We ran PBEsol on the (010) surface of Pd3Ge (Pnma) (11.6 Å film) and found that its density of states within about 0.2 eV of the Fermi level is 0.457 states/eV per atom.
We ran HSE06 on Sc5Pd4Au (110) (P4/mmm) (9.2 Å thick layer) and found that its density of states within about 0.2 eV of the Fermi level is 0.523 states/eV per atom.